ZrWAl6 (P4/mmm)
functional: r2SCAN
mean atomic volume: 16.0 Å^3/atom

tetragonal NaLiCl2 (P4/mmm)
functional: r2SCAN
mean atomic volume: 19.7 Å^3/atom